With transition-state theory on optB88-vdW//r²SCAN+rVV10, we obtain for the reaction O-[C4H12NSi]* + HfCp2Cl2 → O-Hf(C5H5)2Cl* + [C4H12NSi]Cl (HfCp2Cl2 = dichlorobis(cyclopentadienyl)hafnium) at a full inhibitor layer of bis(dimethylamino)dimethylsilane (bound by SiMe2(NMe2)2 + H* → SiC4H12N* + C2H7N; 2.1 per nm²), less one molecule per cell, on a-SiO₂ with an OH site density of 4.1 sites/nm² (surface cell area 1.45 nm², p = 10 Pa) (remark: not checked against measurements; a spectator ligand has slipped on or left its metal; one patch of a glass that a learned potential made; the reference layer relaxed to a lower form; the slab has a lower form; with estimated vibrations) a log10 of the net rate per site in s⁻¹ at 150 °C, ignoring competing reactions of -23.4, a log10 of the net rate per site in s⁻¹ at 250 °C, ignoring competing reactions of -19.4 and a log10 of the net rate per site in s⁻¹ at 350 °C, ignoring competing reactions of -16.6.